DFT results

compound & system & theory & remark & core-level In 3d5/2 binding energy (from the vacuum level of the adsorbate-free surface, calibrated to one measured line) [eV] \\
\hline
hydroxylated bixbyite In2O3(111), with 3.4 bridging OH per nm² & surface In atom (bonded to 5 O; 1.5 Å below the adsorbate-free surface's top heavy atom) beside the adsorbed product of the step O-H* + AlCl3 → O-AlCl2* + HCl, coverage 0.56 per nm² & PBEsol ΔSCF on r2SCAN+rVV10 geometries & its lab check passed, but had no case like this; its calibration, in a metal, may not carry over; the product may have lower forms & 448.69 \\